Relaxed structures from a DFT study of these cases:
- bis(ethylcyclopentadienyl)ruthenium adsorbed on a full inhibitor layer of 1-hexene (bound by BuCHCH2 → C6H11* + ½ H2; 2.7 per nm²) on bare Cu(111)
- the reaction Ru(EtCp)2 → C14H17Ru* + H* (by C-H scission; Ru(EtCp)2 = bis(ethylcyclopentadienyl)ruthenium) at a full inhibitor layer of 1-hexene (bound by BuCHCH2 → C6H11* + ½ H2; 2.7 per nm²) on bare Cu(111)
- bis(ethylcyclopentadienyl)ruthenium adsorbed on a full inhibitor layer of 1-hexene (bound by BuCHCH2 → C6H11* + ½ H2; 2.7 per nm²), less one molecule per cell, on bare Cu(111)
- the reaction Ru(EtCp)2 → C14H17Ru* + H* (by C-H scission; Ru(EtCp)2 = bis(ethylcyclopentadienyl)ruthenium) at a full inhibitor layer of 1-hexene (bound by BuCHCH2 → C6H11* + ½ H2; 2.7 per nm²), less one molecule per cell, on bare Cu(111)
- the reaction Ru(EtCp)2 → Ru(EtCp)* + EtCp* (Ru(EtCp)2 = bis(ethylcyclopentadienyl)ruthenium) at a full inhibitor layer of 1-hexene (bound by BuCHCH2 → C6H11* + ½ H2; 2.7 per nm²), less one molecule per cell, on bare Cu(111)

They can include metastable forms and reference structures, such as a clean host or a free molecule. Learned potentials proposed many of the starting structures, and made any amorphous part.

A slab (C32Cu108H51Ru), relaxed in r2SCAN+rVV10 with the first 54 atoms held:
192
Lattice="13.0813 0 0 -6.5407 11.3288 0 0 0 27.5" pbc="T T F"
Cu 2.907 0 6
Cu 7.267 0 6
Cu 11.628 0 6
Cu 0.727 1.259 6
Cu 5.087 1.259 6
Cu 9.448 1.259 6
Cu -1.454 2.518 6
Cu 2.907 2.518 6
Cu 7.267 2.518 6
Cu 0.727 3.776 6
Cu 5.087 3.776 6
Cu 9.448 3.776 6
Cu -1.454 5.035 6
Cu 2.907 5.035 6
Cu 7.267 5.035 6
Cu -3.634 6.294 6
Cu 0.727 6.294 6
Cu 5.087 6.294 6
Cu -1.454 7.553 6
Cu 2.907 7.553 6
Cu 7.267 7.553 6
Cu -3.634 8.811 6
Cu 0.727 8.811 6
Cu 5.087 8.811 6
Cu -5.814 10.07 6
Cu -1.453 10.07 6
Cu 2.907 10.07 6
Cu 1.454 0 8.055
Cu 5.814 0 8.055
Cu 10.174 0 8.055
Cu -0.727 1.259 8.055
Cu 3.634 1.259 8.055
Cu 7.994 1.259 8.055
Cu 1.454 2.518 8.055
Cu 5.814 2.518 8.055
Cu 10.174 2.518 8.055
Cu -0.727 3.776 8.055
Cu 3.634 3.776 8.055
Cu 7.994 3.776 8.055
Cu -2.907 5.035 8.055
Cu 1.454 5.035 8.055
Cu 5.814 5.035 8.055
Cu -0.727 6.294 8.055
Cu 3.634 6.294 8.055
Cu 7.994 6.294 8.055
Cu -2.907 7.553 8.055
Cu 1.454 7.553 8.055
Cu 5.814 7.553 8.055
Cu -5.087 8.811 8.055
Cu -0.727 8.811 8.055
Cu 3.634 8.811 8.055
Cu -2.907 10.07 8.055
Cu 1.454 10.07 8.055
Cu 5.814 10.07 8.055
Cu 2.171 1.245 10.084
Cu 6.541 1.23 10.098
Cu 10.9 1.241 10.08
Cu -0.014 2.514 10.083
Cu 4.355 2.506 10.075
Cu 8.723 2.518 10.116
Cu 2.17 3.765 10.1
Cu 6.538 3.774 10.104
Cu 10.864 3.763 10.117
Cu -0.007 5.025 10.085
Cu 4.353 5.028 10.08
Cu -2.187 6.279 10.071
Cu 2.171 6.285 10.084
Cu 6.541 6.261 10.092
Cu 4.36 7.545 10.08
Cu -4.361 7.552 10.096
Cu 0 7.567 10.109
Cu -2.205 8.799 10.108
Cu 2.153 8.802 10.123
Cu 6.549 8.817 10.122
Cu 4.359 10.063 10.074
Cu -2.185 11.308 10.081
Cu 2.149 11.318 10.107
Cu 6.553 11.294 10.114
Cu 8.7 5.002 10.158
Cu -4.379 10.036 10.166
Cu 0.017 10.058 10.155
Cu 2.908 0.028 12.102
Cu 9.467 1.224 12.099
Cu 0.716 1.267 12.087
Cu 5.055 1.268 12.094
Cu 2.893 2.515 12.126
Cu 7.248 2.508 12.082
Cu 11.634 2.486 12.112
Cu 0.717 3.766 12.138
Cu 5.043 3.765 12.092
Cu -1.444 5.019 12.096
Cu 2.9 5.031 12.128
Cu -3.615 6.297 12.08
Cu 0.728 6.264 12.11
Cu 5.05 6.287 12.11
Cu -1.449 7.513 12.092
Cu 2.907 7.523 12.111
Cu 7.246 7.517 12.067
Cu 5.068 8.796 12.098
Cu -1.485 10.069 12.084
Cu 2.94 10.056 12.083
Cu 5.077 11.322 12.127
Cu 7.212 5.055 12.248
Cu 7.272 0.043 12.265
Cu 9.488 3.732 12.301
Cu -3.618 8.758 12.275
Cu 0.726 8.752 12.304
Cu 7.222 10.09 12.323
C 7.236 0.066 14.342
H 7.631 2.858 14.322
C 8.131 3.83 14.342
C 7.285 4.977 14.304
C -3.792 8.752 14.331
H -0.949 10.032 14.314
C 9.531 3.813 14.448
C -4.607 9.928 14.394
C 0.144 10.085 14.353
H -4.069 10.88 14.378
H -3.112 5.928 14.468
H 6.594 7.884 14.461
C 0.831 8.861 14.454
H 2.856 9.578 14.473
C 7.082 9.983 14.502
H 6.551 0.863 14.612
H 5.003 2.564 14.642
H -0.107 3.542 14.614
H 6.249 4.816 14.591
H 8.25 0.202 14.708
H 9.968 2.843 14.684
H -1.73 4.909 14.748
H 7.699 5.91 14.677
H -4.244 7.829 14.686
H 0.203 8.003 14.689
H -2.767 8.872 14.671
H 5.227 8.93 14.74
H 6.656 10.961 14.716
H 1.709 1.566 14.848
H 2.708 7.865 14.784
C 0.933 3.668 14.882
C 1.896 2.617 15.012
C -2.798 5.006 14.979
C 2.239 8.834 15
C 6.288 8.799 14.989
C 1.586 4.9 15.199
H 1.133 5.88 15.174
C 3.146 3.19 15.416
C 2.946 4.605 15.519
C 4.434 2.451 15.582
H 4.215 1.38 15.666
H 3.702 5.331 15.78
H -0.852 1.629 15.953
C -2.963 5.192 16.491
H 6.123 6.419 16.469
H -2.213 7.225 16.546
C 6.426 8.564 16.5
C 2.309 9.114 16.511
H 11.396 0.203 16.589
H 5.518 3.971 16.695
H 9.075 5.441 16.714
H 4.638 7.349 16.679
H 1.813 10.068 16.717
H 6.232 2.363 16.788
C 5.285 2.906 16.76
H -0.983 5.988 16.845
H 7.489 8.496 16.755
H 3.36 9.244 16.791
C 11.845 1.161 16.863
Ru 1.623 3.572 16.942
C 5.697 7.304 16.948
H 10.313 4.232 16.983
C -2.026 6.263 17.032
H 6.035 9.436 17.034
H 0.624 7.893 17.137
H 2.169 7.047 17.178
H 11.047 1.796 17.253
C 1.687 8.012 17.359
H 0.632 0.283 17.489
H 4.758 2.738 17.7
C -0.122 0.97 17.887
H 5.758 7.163 18.029
H -1.037 3.799 18.138
H -2.147 6.404 18.108
C 0.563 2.238 18.295
C -0.018 3.544 18.382
H 1.779 8.236 18.424
C 1.926 2.36 18.722
H 12.548 0.486 18.783
H 2.633 1.546 18.786
C 0.977 4.459 18.84
H 0.837 5.516 19.005
C 2.182 3.725 19.053
H 3.115 4.13 19.411

A slab (C18Cu108H33), relaxed in r2SCAN+rVV10 with the first 54 atoms held:
159
Lattice="13.0813 0 0 -6.5407 11.3288 0 0 0 25" pbc="T T F"
Cu 2.907 0 6
Cu 7.267 0 6
Cu 11.628 0 6
Cu 0.727 1.259 6
Cu 5.087 1.259 6
Cu 9.448 1.259 6
Cu -1.454 2.518 6
Cu 2.907 2.518 6
Cu 7.267 2.518 6
Cu 0.727 3.776 6
Cu 5.087 3.776 6
Cu 9.448 3.776 6
Cu -1.454 5.035 6
Cu 2.907 5.035 6
Cu 7.267 5.035 6
Cu -3.634 6.294 6
Cu 0.727 6.294 6
Cu 5.087 6.294 6
Cu -1.454 7.553 6
Cu 2.907 7.553 6
Cu 7.267 7.553 6
Cu -3.634 8.811 6
Cu 0.727 8.811 6
Cu 5.087 8.811 6
Cu -5.814 10.07 6
Cu -1.453 10.07 6
Cu 2.907 10.07 6
Cu 1.454 0 8.056
Cu 5.814 0 8.056
Cu 10.174 0 8.056
Cu -0.727 1.259 8.056
Cu 3.634 1.259 8.056
Cu 7.994 1.259 8.056
Cu 1.454 2.518 8.056
Cu 5.814 2.518 8.056
Cu 10.174 2.518 8.056
Cu -0.727 3.776 8.056
Cu 3.634 3.776 8.056
Cu 7.994 3.776 8.056
Cu -2.907 5.035 8.056
Cu 1.454 5.035 8.056
Cu 5.814 5.035 8.056
Cu -0.727 6.294 8.056
Cu 3.634 6.294 8.056
Cu 7.994 6.294 8.056
Cu -2.907 7.553 8.056
Cu 1.454 7.553 8.056
Cu 5.814 7.553 8.056
Cu -5.087 8.811 8.056
Cu -0.727 8.811 8.056
Cu 3.634 8.811 8.056
Cu -2.907 10.07 8.056
Cu 1.454 10.07 8.056
Cu 5.814 10.07 8.056
Cu 2.171 1.247 10.087
Cu 6.538 1.231 10.097
Cu 10.903 1.244 10.083
Cu -0.015 2.513 10.082
Cu 4.354 2.509 10.077
Cu 8.72 2.519 10.115
Cu 2.171 3.763 10.089
Cu 6.535 3.775 10.111
Cu 10.866 3.763 10.123
Cu -0.008 5.025 10.083
Cu 4.35 5.024 10.083
Cu -2.186 6.276 10.075
Cu 2.171 6.281 10.085
Cu 6.54 6.259 10.095
Cu 4.359 7.544 10.08
Cu -4.361 7.553 10.095
Cu 0.002 7.561 10.11
Cu -2.203 8.798 10.107
Cu 2.154 8.8 10.122
Cu 6.551 8.818 10.121
Cu 0.014 10.056 10.148
Cu 4.36 10.064 10.074
Cu -6.524 11.3 10.12
Cu -2.186 11.309 10.083
Cu 2.147 11.317 10.106
Cu 8.7 5.002 10.155
Cu -4.377 10.04 10.165
Cu 2.902 0.038 12.108
Cu 9.468 1.221 12.092
Cu 0.721 1.283 12.109
Cu 5.048 1.275 12.097
Cu -1.438 2.49 12.125
Cu 2.89 2.524 12.138
Cu 7.246 2.505 12.085
Cu 0.723 3.765 12.133
Cu 5.041 3.765 12.11
Cu -1.433 5.017 12.105
Cu 2.889 5.018 12.134
Cu -3.615 6.298 12.08
Cu 0.73 6.257 12.122
Cu 5.046 6.28 12.108
Cu -1.45 7.512 12.09
Cu 2.902 7.516 12.112
Cu 7.246 7.511 12.066
Cu 5.064 8.791 12.095
Cu -1.489 10.069 12.084
Cu 2.937 10.055 12.079
Cu 5.078 11.323 12.123
Cu 7.265 0.044 12.255
Cu 9.488 3.728 12.294
Cu 7.223 5.05 12.258
Cu -3.621 8.767 12.273
Cu 0.722 8.754 12.284
Cu 7.219 10.085 12.31
C 7.154 0.094 14.326
H 7.741 2.816 14.333
C 8.244 3.786 14.343
C 7.396 4.937 14.308
C -3.83 8.829 14.32
H -1.001 10.028 14.271
C 0.091 10.102 14.319
C 9.642 3.765 14.442
C 0.797 8.889 14.42
C -4.697 9.971 14.376
H -4.21 10.95 14.383
H -3.015 5.88 14.472
H 6.641 7.833 14.46
H 2.821 9.621 14.451
C 6.991 9.961 14.471
H 6.446 0.876 14.583
H 6.37 4.775 14.631
H 5.192 8.791 14.633
H 8.158 0.249 14.711
H 10.084 2.793 14.652
H -1.609 4.859 14.658
H 7.82 5.868 14.675
H -4.242 7.89 14.678
H 0.187 8.017 14.651
H -2.818 8.997 14.68
H 6.522 10.918 14.69
H 2.67 7.904 14.762
C -2.664 4.952 14.947
C 6.246 8.739 14.94
C 2.202 8.875 14.974
C -2.749 5.118 16.469
H 6.174 6.402 16.529
H -2.276 7.235 16.485
H 4.611 7.215 16.548
C 6.311 8.564 16.463
C 2.265 9.153 16.484
H -0.874 6.18 16.667
H 1.857 10.149 16.683
H 9.283 5.235 16.76
H 7.359 8.575 16.778
H 3.319 9.184 16.781
H -2.393 4.199 16.947
C -1.924 6.306 16.943
C 5.64 7.274 16.915
H 5.837 9.429 16.939
H 1.86 7.106 17.091
H 0.447 8.161 17.131
C 1.521 8.12 17.32
H -1.971 6.428 18.026
H 5.611 7.195 18.003
H 1.674 8.291 18.387

A slab (C32Cu108H51Ru), relaxed in r2SCAN+rVV10 with the first 54 atoms held:
192
Lattice="13.0813 0 0 -6.5407 11.3288 0 0 0 27.5" pbc="T T F"
Cu 2.907 0 6
Cu 7.267 0 6
Cu 11.628 0 6
Cu 0.727 1.259 6
Cu 5.087 1.259 6
Cu 9.448 1.259 6
Cu -1.454 2.518 6
Cu 2.907 2.518 6
Cu 7.267 2.518 6
Cu 0.727 3.776 6
Cu 5.087 3.776 6
Cu 9.448 3.776 6
Cu -1.454 5.035 6
Cu 2.907 5.035 6
Cu 7.267 5.035 6
Cu -3.634 6.294 6
Cu 0.727 6.294 6
Cu 5.087 6.294 6
Cu -1.454 7.553 6
Cu 2.907 7.553 6
Cu 7.267 7.553 6
Cu -3.634 8.811 6
Cu 0.727 8.811 6
Cu 5.087 8.811 6
Cu -5.814 10.07 6
Cu -1.453 10.07 6
Cu 2.907 10.07 6
Cu 1.454 0 8.055
Cu 5.814 0 8.055
Cu 10.174 0 8.055
Cu -0.727 1.259 8.055
Cu 3.634 1.259 8.055
Cu 7.994 1.259 8.055
Cu 1.454 2.518 8.055
Cu 5.814 2.518 8.055
Cu 10.174 2.518 8.055
Cu -0.727 3.776 8.055
Cu 3.634 3.776 8.055
Cu 7.994 3.776 8.055
Cu -2.907 5.035 8.055
Cu 1.454 5.035 8.055
Cu 5.814 5.035 8.055
Cu -0.727 6.294 8.055
Cu 3.634 6.294 8.055
Cu 7.994 6.294 8.055
Cu -2.907 7.553 8.055
Cu 1.454 7.553 8.055
Cu 5.814 7.553 8.055
Cu -5.087 8.811 8.055
Cu -0.727 8.811 8.055
Cu 3.634 8.811 8.055
Cu -2.907 10.07 8.055
Cu 1.454 10.07 8.055
Cu 5.814 10.07 8.055
Cu -0.04 2.483 10.024
Cu 6.5 1.234 10.144
Cu 10.892 1.248 10.093
Cu 2.168 1.259 10.1
Cu 4.35 2.478 10.139
Cu 8.72 2.526 10.119
Cu 2.195 3.76 10.069
Cu 6.534 3.771 10.105
Cu 10.877 3.776 10.149
Cu 4.348 5.023 10.082
Cu 8.71 5.007 10.144
Cu -0.016 5.052 10.059
Cu -2.171 6.28 10.089
Cu 2.163 6.275 10.103
Cu 6.542 6.261 10.075
Cu -4.353 7.549 10.084
Cu 4.353 7.54 10.077
Cu 0.021 7.564 10.143
Cu -2.193 8.798 10.105
Cu 2.16 8.801 10.114
Cu 6.552 8.813 10.106
Cu -4.374 10.043 10.141
Cu 0.017 10.058 10.144
Cu 4.361 10.065 10.064
Cu -2.177 11.327 10.119
Cu 2.148 11.324 10.088
Cu 6.555 11.296 10.117
Cu 0.649 3.713 11.936
Cu 7.263 7.512 12.046
Cu 2.876 0.014 12.077
Cu 9.459 1.24 12.101
Cu 0.689 1.276 12.117
Cu 7.242 2.52 12.09
Cu 5.052 3.783 12.083
Cu -3.579 6.305 12.07
Cu 5.06 6.294 12.089
Cu -1.42 7.529 12.115
Cu 2.912 7.518 12.113
Cu 5.075 8.787 12.081
Cu -1.467 10.056 12.085
Cu 2.957 10.052 12.057
Cu 5.067 11.326 12.117
Cu 7.277 0.048 12.191
Cu 11.621 2.487 12.154
Cu 2.811 2.577 12.214
Cu -1.399 5.022 12.193
Cu 2.909 5.033 12.181
Cu 7.227 5.074 12.204
Cu 0.743 6.244 12.233
Cu -3.616 8.776 12.227
Cu 9.487 3.768 12.312
Cu 0.78 8.775 12.31
Cu 7.2 10.07 12.285
Cu 4.988 1.27 12.386
H 3.222 1.813 14.079
Ru 1.298 4.4 14.093
C 7.512 0.287 14.208
C 7.288 5.189 14.242
C -3.956 8.861 14.237
H 7.544 3.055 14.317
C 8.08 4.005 14.3
H 3.165 9.912 14.316
C -4.879 9.964 14.315
H -0.654 10.239 14.328
C 0.432 10.305 14.28
H -4.461 10.971 14.338
C 4.243 1.539 14.398
C 9.476 3.986 14.449
H 6.557 7.72 14.442
C 1.167 9.11 14.406
C 6.82 9.862 14.436
H 8.549 0.432 14.5
H 6.847 1.086 14.507
H 5.103 3.599 14.516
H 6.251 5.11 14.547
H -3.216 6.108 14.457
H 7.758 6.101 14.592
H -4.347 7.909 14.584
H -2.953 9.046 14.616
H 6.285 10.783 14.638
H 9.915 3.025 14.714
H 0.585 8.246 14.725
H 5.097 8.623 14.708
H 3.099 8.256 14.825
H -0.219 1.56 14.904
H -1.844 5.127 14.861
C 6.164 8.61 14.944
C 2.577 9.211 14.935
C 5.034 2.62 14.969
C -2.923 5.207 15.015
C 4.312 0.478 15.392
H 3.834 4.905 15.436
H 2.017 6.878 15.362
H -2.744 10.862 15.352
C 2.778 4.798 15.615
C 1.817 5.85 15.586
C 2.095 3.586 15.943
C 0.545 5.293 15.906
C -0.217 1.531 15.999
H 2.557 2.615 16.042
H -0.379 5.841 15.975
C 0.706 3.886 16.127
C 5.576 2.225 16.172
H -1.333 3.348 16.235
H 12.038 0.897 16.331
H 0.716 1.063 16.323
C 5.115 0.886 16.425
C 2.654 9.705 16.393
H 2.263 10.726 16.432
C -0.37 2.94 16.546
C 9.817 5.407 16.504
C 6.344 8.457 16.462
H 8.359 2.124 16.571
H 8.737 5.279 16.631
H 6.014 6.318 16.562
H -3.385 7.573 16.556
H 6.663 3.985 16.671
H 7.414 8.397 16.689
H 3.711 9.767 16.675
H 4.55 7.278 16.777
H -1.789 6.961 16.959
C 5.618 7.235 17.006
H 5.98 9.366 16.954
C 6.444 3.007 17.106
H 10.282 4.605 17.087
C -2.859 6.764 17.066
H 0.842 8.775 17.147
H 5.366 0.297 17.298
C 1.9 8.852 17.405
C 7.752 2.295 17.463
H 2.304 7.839 17.47
H -0.389 2.911 17.644
H 7.556 1.325 17.924
H 5.889 3.201 18.033
H -3.098 6.831 18.13
H 5.724 7.152 18.089
H 8.344 2.889 18.164
H 1.963 9.297 18.4

A slab (C32Cu108H51Ru), relaxed in r2SCAN+rVV10 with the first 54 atoms held:
192
Lattice="13.0813 0 0 -6.5407 11.3288 0 0 0 27.5" pbc="T T F"
Cu 2.907 0 6
Cu 7.267 0 6
Cu 11.628 0 6
Cu 0.727 1.259 6
Cu 5.087 1.259 6
Cu 9.448 1.259 6
Cu -1.454 2.518 6
Cu 2.907 2.518 6
Cu 7.267 2.518 6
Cu 0.727 3.776 6
Cu 5.087 3.776 6
Cu 9.448 3.776 6
Cu -1.454 5.035 6
Cu 2.907 5.035 6
Cu 7.267 5.035 6
Cu -3.634 6.294 6
Cu 0.727 6.294 6
Cu 5.087 6.294 6
Cu -1.454 7.553 6
Cu 2.907 7.553 6
Cu 7.267 7.553 6
Cu -3.634 8.811 6
Cu 0.727 8.811 6
Cu 5.087 8.811 6
Cu -5.814 10.07 6
Cu -1.453 10.07 6
Cu 2.907 10.07 6
Cu 1.454 0 8.055
Cu 5.814 0 8.055
Cu 10.174 0 8.055
Cu -0.727 1.259 8.055
Cu 3.634 1.259 8.055
Cu 7.994 1.259 8.055
Cu 1.454 2.518 8.055
Cu 5.814 2.518 8.055
Cu 10.174 2.518 8.055
Cu -0.727 3.776 8.055
Cu 3.634 3.776 8.055
Cu 7.994 3.776 8.055
Cu -2.907 5.035 8.055
Cu 1.454 5.035 8.055
Cu 5.814 5.035 8.055
Cu -0.727 6.294 8.055
Cu 3.634 6.294 8.055
Cu 7.994 6.294 8.055
Cu -2.907 7.553 8.055
Cu 1.454 7.553 8.055
Cu 5.814 7.553 8.055
Cu -5.087 8.811 8.055
Cu -0.727 8.811 8.055
Cu 3.634 8.811 8.055
Cu -2.907 10.07 8.055
Cu 1.454 10.07 8.055
Cu 5.814 10.07 8.055
Cu -0.027 2.47 10.04
Cu -0.025 5.049 10.048
Cu 6.509 1.226 10.138
Cu 10.905 1.221 10.109
Cu 2.173 1.256 10.109
Cu 4.347 2.496 10.11
Cu 8.71 2.501 10.074
Cu 2.182 3.767 10.059
Cu 6.536 3.791 10.109
Cu 10.891 3.764 10.086
Cu 4.344 5.03 10.081
Cu 8.703 5.037 10.146
Cu -2.208 6.269 10.11
Cu 2.17 6.279 10.107
Cu 6.529 6.283 10.092
Cu 0.011 7.547 10.126
Cu 4.328 7.545 10.097
Cu 8.722 7.507 10.125
Cu -2.175 8.815 10.094
Cu 2.169 8.797 10.094
Cu 6.551 8.82 10.105
Cu -4.369 10.07 10.106
Cu 4.362 10.077 10.108
Cu -2.163 11.321 10.108
Cu 2.145 11.315 10.107
Cu 0.013 10.037 10.163
Cu 6.532 11.299 10.171
Cu 0.637 3.736 11.958
Cu 2.927 0.015 12.079
Cu 9.438 1.241 12.106
Cu 7.26 2.529 12.071
Cu 11.613 2.501 12.117
Cu 9.452 3.713 12.088
Cu 5.057 3.812 12.099
Cu -1.436 4.987 12.139
Cu 5.046 6.298 12.105
Cu -1.444 7.519 12.086
Cu 7.248 7.546 12.101
Cu -3.628 8.765 12.085
Cu 5.068 8.776 12.075
Cu 2.902 10.07 12.085
Cu 0.727 1.3 12.153
Cu 5.025 1.347 12.203
Cu 2.837 2.578 12.204
Cu 2.908 5.022 12.18
Cu 7.214 5.075 12.238
Cu 0.715 6.169 12.177
Cu 2.886 7.527 12.161
Cu -1.448 10.024 12.164
Cu 0.736 11.318 12.227
Cu -3.553 6.245 12.313
Cu 0.785 8.729 12.27
Cu -5.755 10.026 12.256
Cu 5.055 11.32 12.284
Ru 1.578 3.966 14.118
H 2.421 7.364 14.068
C 1.679 8.192 14.081
C 4.347 0.305 14.203
H 0.733 0.768 14.233
H 9.137 4.119 14.229
C -1.275 10.536 14.22
H 3.267 0.235 14.291
H 7.702 2.817 14.3
C 8.87 5.179 14.298
C 7.476 5.497 14.264
C -5.568 9.962 14.335
C -6.343 11.138 14.272
C 5.086 1.498 14.427
C 5.324 11.199 14.366
C -3.138 6.061 14.458
H -0.103 7.007 14.512
H 2.215 9.037 14.506
H 4.847 9.102 14.499
H -1.535 9.517 14.469
C 0.029 11.09 14.46
H 11.48 0.856 14.617
C 6.447 1.148 14.645
H 4.652 2.47 14.597
H 6.792 4.735 14.627
H -2.165 5.585 14.585
H 7.192 6.497 14.583
H -4.518 10.048 14.581
H 9.244 0.916 14.669
H -4.177 7.912 14.722
H 7.042 9.056 14.701
H 0.9 10.506 14.7
C 0.542 7.779 14.934
H 3.541 10.176 14.919
H -2.45 8.013 14.974
C 4.618 10.043 15.025
C 7.498 2.098 15.108
C -3.323 7.381 15.147
C 8.805 1.447 15.52
H 4.141 4.142 15.5
C 3.077 4.089 15.671
H 2.516 6.252 15.685
C 2.215 5.221 15.764
H 2.643 1.893 15.888
H 9.527 2.197 15.852
H -1.105 2.747 15.909
H 7.089 2.695 15.933
C 2.285 2.912 15.875
C 0.894 4.745 16.021
C 0.929 3.32 16.105
H 0.013 5.356 16.144
C 0.242 8.203 16.173
H 8.658 0.733 16.334
H -0.013 1.42 16.265
H 1.727 9.726 16.44
C -0.227 2.463 16.499
H 5.336 7.74 16.481
C 4.957 9.871 16.516
H -0.641 7.767 16.637
C -3.53 7.228 16.66
H 6.011 10.114 16.681
H 8.718 6.541 16.839
H 3.651 8.156 16.774
C 4.679 8.451 16.993
H -4.733 9.003 16.959
C 0.994 9.171 17.031
H -2.644 6.753 17.097
H -2.998 9.283 17.105
H -0.643 10.575 17.11
H 4.378 10.594 17.101
C -3.798 8.571 17.326
H 1.582 8.607 17.77
C 0.086 10.14 17.801
C -0.545 2.597 17.991
H 4.838 8.341 18.067
H -0.815 3.623 18.244
H 0.689 10.973 18.179
H 11.703 1.947 18.264
H -3.874 8.478 18.411
H 0.318 2.318 18.599
H -1.202 8.602 18.651
C -0.622 9.47 18.973
H -1.31 10.156 19.47
H 0.104 9.124 19.713

A slab (C18Cu108H33), relaxed in r2SCAN+rVV10 with the first 54 atoms held:
159
Lattice="13.0813 0 0 -6.5407 11.3288 0 0 0 25" pbc="T T F"
Cu 2.907 0 6
Cu 7.267 0 6
Cu 11.628 0 6
Cu 0.727 1.259 6
Cu 5.087 1.259 6
Cu 9.448 1.259 6
Cu -1.454 2.518 6
Cu 2.907 2.518 6
Cu 7.267 2.518 6
Cu 0.727 3.776 6
Cu 5.087 3.776 6
Cu 9.448 3.776 6
Cu -1.454 5.035 6
Cu 2.907 5.035 6
Cu 7.267 5.035 6
Cu -3.634 6.294 6
Cu 0.727 6.294 6
Cu 5.087 6.294 6
Cu -1.454 7.553 6
Cu 2.907 7.553 6
Cu 7.267 7.553 6
Cu -3.634 8.811 6
Cu 0.727 8.811 6
Cu 5.087 8.811 6
Cu -5.814 10.07 6
Cu -1.453 10.07 6
Cu 2.907 10.07 6
Cu 1.454 0 8.056
Cu 5.814 0 8.056
Cu 10.174 0 8.056
Cu -0.727 1.259 8.056
Cu 3.634 1.259 8.056
Cu 7.994 1.259 8.056
Cu 1.454 2.518 8.056
Cu 5.814 2.518 8.056
Cu 10.174 2.518 8.056
Cu -0.727 3.776 8.056
Cu 3.634 3.776 8.056
Cu 7.994 3.776 8.056
Cu -2.907 5.035 8.056
Cu 1.454 5.035 8.056
Cu 5.814 5.035 8.056
Cu -0.727 6.294 8.056
Cu 3.634 6.294 8.056
Cu 7.994 6.294 8.056
Cu -2.907 7.553 8.056
Cu 1.454 7.553 8.056
Cu 5.814 7.553 8.056
Cu -5.087 8.811 8.056
Cu -0.727 8.811 8.056
Cu 3.634 8.811 8.056
Cu -2.907 10.07 8.056
Cu 1.454 10.07 8.056
Cu 5.814 10.07 8.056
Cu 2.169 1.244 10.093
Cu 6.529 1.239 10.079
Cu 10.904 1.228 10.112
Cu -0.009 2.499 10.081
Cu 4.361 2.508 10.083
Cu 8.714 2.505 10.085
Cu 2.173 3.765 10.081
Cu 6.544 3.778 10.107
Cu 10.882 3.766 10.074
Cu -0.002 5.031 10.078
Cu 4.359 5.026 10.088
Cu -2.206 6.274 10.098
Cu 2.186 6.297 10.112
Cu 6.54 6.272 10.113
Cu 0.003 7.547 10.106
Cu 4.337 7.545 10.108
Cu 8.72 7.518 10.118
Cu -2.19 8.804 10.076
Cu 6.544 8.825 10.113
Cu 0.013 10.032 10.121
Cu -4.382 10.06 10.092
Cu 4.365 10.076 10.127
Cu -2.185 11.31 10.084
Cu 2.173 11.31 10.084
Cu 6.524 11.305 10.146
Cu 8.696 5.039 10.152
Cu 2.16 8.777 10.175
Cu 5.074 1.246 12.119
Cu 9.417 1.244 12.123
Cu 0.732 1.296 12.107
Cu -1.465 2.537 12.092
Cu 2.914 2.505 12.129
Cu 7.246 2.469 12.093
Cu 5.063 3.742 12.126
Cu 9.451 3.722 12.102
Cu 0.731 3.771 12.116
Cu -1.442 5.005 12.089
Cu 2.914 4.985 12.103
Cu 0.708 6.253 12.096
Cu 5.082 6.267 12.116
Cu -1.489 7.541 12.075
Cu 7.243 7.554 12.093
Cu -3.626 8.789 12.098
Cu 5.082 8.794 12.106
Cu -1.475 10.064 12.109
Cu 2.903 10.087 12.116
Cu -3.609 11.324 12.107
Cu 0.716 11.318 12.117
Cu -5.747 10.054 12.245
Cu 11.596 0.033 12.295
Cu 7.21 4.986 12.272
Cu -3.606 6.276 12.276
Cu 2.94 7.525 12.274
Cu 0.65 8.808 12.313
H 0.582 1.303 14.147
H 0.683 6.477 14.128
C 0.17 0.283 14.234
H 9.226 4.006 14.235
C 1.198 7.446 14.245
C -5.426 10.55 14.25
H 6.369 0.115 14.329
C 8.682 4.959 14.303
C 2.615 7.382 14.324
C 11.86 0.185 14.415
C 7.271 4.856 14.359
C 9.482 6.123 14.386
C 0.354 8.565 14.42
H -4.396 10.839 14.448
H -0.696 8.299 14.535
H 11.355 1.131 14.613
H 6.862 3.882 14.605
H -2.547 5.919 14.587
H 3.031 6.408 14.57
H 6.698 5.696 14.738
H -3.588 8.249 14.719
H 5.164 9.389 14.708
H 7.366 9.621 14.73
H 7.903 7.527 14.768
H 3.138 8.217 14.772
H -2.068 9.993 14.889
H 1.771 10.113 14.868
H 3.669 10.267 14.934
C -4.133 7.361 15.06
C 4.743 10.317 15.121
C 0.807 9.751 15.236
C -0.156 10.932 15.306
C -1.583 10.567 15.686
H 4.353 0.133 15.845
H 6.788 0.332 16.017
H 0.987 9.389 16.262
C -4.026 7.263 16.586
H -1.616 9.967 16.601
C 4.992 10.364 16.634
H 6.065 10.475 16.814
H 8.546 6.354 16.921
H -2.97 7.143 16.853
H 4.922 8.216 16.936
H -4.126 9.401 16.946
H 4.516 11.261 17.043
H 7.405 8.573 17.086
H 3.383 9.025 17.209
C -4.607 8.481 17.289
C 4.464 9.123 17.34
H -4.479 8.418 18.372
H 4.671 9.153 18.411
